Simulation summary

[HSE06 on r2SCAN geometries] a-InGaO (In:Ga = 2:1), In atom (bonded to 6 O; 2.69 Å from the defect) at two interstitial H from a split H2 (charge 0; as one H on metal and a hydroxyl; the metals nearest to either H are In at 1.7 Å, Ga at 2.5 Å, In at 2.7 Å, In at 2.8 Å and In at 3.0 Å) (remark: such values missed their lab check, which had only other elements; a learned potential made the glass): quadrupole coupling C_Q of ¹¹⁵In = 167 MHz
[LAK on r2SCAN geometries] amorphous In-Ga-Zn-O (In:Ga:Zn = 10:1:1), In atom (with a share of the trapped electrons; neighbours O at 2.09, 2.19 and 2.26 Å; nearest metal Ga at 2.71 Å; 2.02 Å from the defect) at an O vacancy holding one H (charge -1; as H on metal; the missing O was bonded to 4 In; nearest metals In at 2.0 Å, In at 2.5 Å, In at 2.5 Å, Ga at 2.7 Å and In at 3.2 Å) (remark: such values missed their lab check, which had only other elements; a learned potential made the glass; it may ionize in a larger cell; metals trap two of the electrons, and in HSE06 such forms are almost never as stable as charge +1; includes a lasting rearrangement of the glass): quadrupole coupling C_Q of ¹¹⁵In = -320 MHz, field-gradient asymmetry η = 0.60
[HSE06 on r2SCAN geometries] amorphous In-Ga-Zn-O (In:Ga:Zn = 2:1:2), In atom (bonded to 5 O; 3.68 Å from the defect) at an O vacancy holding one H (charge -1; as H on metal; the missing O was bonded to 2 In and 1 Ga; nearest metals Ga at 1.6 Å, In at 1.6 Å, In at 2.8 Å, Ga at 3.2 Å and Zn at 3.5 Å) (remark: such values missed their lab check, which had only other elements; a learned potential made the glass; it may ionize in a larger cell; metals trap two of the electrons, and in HSE06 such forms are almost never as stable as charge +1): quadrupole coupling C_Q of ¹¹⁵In = -407 MHz
[LAK on r2SCAN geometries] a-InZnO (In:Zn = 2:1), In atom (bonded to 6 O; 2.93 Å from the defect) at an O vacancy holding two H (charge +2; as one H on metal and a hydroxyl; the missing O was bonded to 1 In and 2 Zn; nearest metals Zn at 1.7 Å, In at 2.1 Å, Zn at 2.5 Å, In at 3.4 Å and In at 3.5 Å) (remark: such values missed their lab check, which had only other elements; a learned potential made the glass): quadrupole coupling C_Q of ¹¹⁵In = -212 MHz
[LAK on r2SCAN geometries] amorphous In-Ga-Zn oxide (In:Ga:Zn = 3:2:1), In atom (bonded to 6 O at 2.08 to 2.54 Å), defect-free, quenched sample 8 (remark: such values missed their lab check, which had only other elements; a learned potential made the glass): quadrupole coupling C_Q of ¹¹⁵In = 270 MHz
[LAK on r2SCAN geometries] a-InZnO (In:Zn = 1:2), In atom (bonded to 6 O; 3.50 Å from the defect) at an O vacancy holding two H (charge 0; as two H on metals; the missing O was bonded to 1 In and 3 Zn; nearest metals Zn at 1.8 Å, In at 1.8 Å, Zn at 2.2 Å, Zn at 2.7 Å and In at 3.2 Å) (remark: such values missed their lab check, which had only other elements; a learned potential made the glass; the sign means little, as η is near 1): quadrupole coupling C_Q of ¹¹⁵In = -105 MHz
[r2SCAN] non-crystalline In2O3, In atom (neighbours O at 2.08, 2.17, 2.17 and 2.34 Å; H at 1.76 Å; nearest metal In at 2.99 Å; 1.76 Å from the defect) at an O vacancy with one H 2.1 Å away (charge -1; as H on metal; the missing O was bonded to 3 In; the metals nearest to the vacant site are In at 1.6 Å, In at 1.8 Å, In at 2.1 Å, In at 3.6 Å and In at 3.8 Å) (remark: such values missed their lab check, which had only other elements; a learned potential made the glass; it may ionize in a larger cell; metals trap two of the electrons, and in HSE06 such forms are almost never as stable as charge +1): quadrupole coupling C_Q of ¹¹⁵In = -424 MHz, field-gradient asymmetry η = 0.53
[r2SCAN with semicore states] amorphous In-Ga-Zn oxide (In:Ga:Zn = 3:1:1), In atom (bonded to 6 O at 2.07 to 2.64 Å), defect-free, quenched sample 8 (remark: such values missed their lab check, which had only other elements; a learned potential made the glass): quadrupole coupling C_Q of ¹¹⁵In = 241 MHz
[r2SCAN] amorphous In-Ga-Zn oxide (In:Ga:Zn = 2:3:1), In atom (bonded to 6 O; 3.70 Å from the defect) at an O vacancy holding two H (charge +2; as one H on metal and a hydroxyl; the missing O was bonded to 1 In and 2 Ga; nearest metals Ga at 1.9 Å, In at 2.1 Å, Ga at 2.5 Å, In at 3.1 Å and Ga at 3.5 Å) (remark: such values missed their lab check, which had only other elements; a learned potential made the glass): quadrupole coupling C_Q of ¹¹⁵In = 239 MHz, field-gradient asymmetry η = 0.83
[r2SCAN with semicore states] a-InZnO (In:Zn = 5:1), In atom (bonded to 6 O at 2.08 to 2.55 Å), melt-quench model no. 4, without defects (remark: such values missed their lab check, which had only other elements; a learned potential made the glass): quadrupole coupling C_Q of ¹¹⁵In = -211 MHz
[HSE06 on r2SCAN geometries] a-InGaO (In:Ga = 3:1), In atom (bonded to 5 O; 2.57 Å from the defect) at interstitial H (charge -1; as a hydroxyl; nearest metals In at 2.6 Å, In at 2.6 Å, In at 3.0 Å, In at 3.0 Å and Ga at 3.2 Å) (remark: such values missed their lab check, which had only other elements; a learned potential made the glass; it may ionize in a larger cell; metals trap two of the electrons, and in HSE06 such forms are almost never as stable as charge +1; includes a lasting rearrangement of the glass): quadrupole coupling C_Q of ¹¹⁵In = -222 MHz
[LAK on r2SCAN geometries] amorphous In-Ga-Zn oxide (In:Ga:Zn = 4:1:1), In atom (bonded to 6 O at 2.07 to 2.41 Å), defect-free, quenched sample 6 (remark: such values missed their lab check, which had only other elements; a learned potential made the glass; the sign means little, as η is near 1): quadrupole coupling C_Q of ¹¹⁵In = -254 MHz
[r2SCAN] amorphous In-Ga-Zn-O (In:Ga:Zn = 1:4:1), In atom (with a share of the trapped electrons; neighbours O at 2.14, 2.21 and 2.22 Å; nearest metal In at 2.86 Å; 5.94 Å from the defect) at interstitial H (charge -1; as a hydroxyl; nearest metals Ga at 2.4 Å, Ga at 2.5 Å, Ga at 2.6 Å, Ga at 3.0 Å and In at 3.1 Å) (remark: such values missed their lab check, which had only other elements; a learned potential made the glass; metals trap two of the electrons, and in HSE06 such forms are almost never as stable as charge +1): quadrupole coupling C_Q of ¹¹⁵In = -271 MHz, field-gradient asymmetry η = 0.43
[HSE06 on r2SCAN geometries] amorphous In-Ga oxide (In:Ga = 1:1), In atom (bonded to 5 O; 3.56 Å from the defect) at an O vacancy (charge +2; the missing O was bonded to 3 In and 1 Ga; nearest metals In at 2.1 Å, Ga at 2.2 Å, In at 2.3 Å, In at 2.6 Å and Ga at 3.4 Å) (remark: such values missed their lab check, which had only other elements; a learned potential made the glass): quadrupole coupling C_Q of ¹¹⁵In = 82 MHz